DFT results

crystal; space group; case; functional; remark; magnetization M [Bohr magnetons per atom]
KRuO3; P21/c; -; r2SCAN+D3(BJ)-ATM; -; 0.20
Mn₂Ta₂O₇ (manganese tantalum oxide); C2/m, No. 12; (110) surface plane, 10.5 Å slab; r2SCAN; not the ground state; 0.91
intermetallic ErGa; Cmcm, No. 63; -; LDA (VWN); -; 1.28
intermetallic FePt₄Pd; -; (101) film, t ≈ 11 Å, outermost Pt atoms replaced with Ni; HSE12s; -; 1.02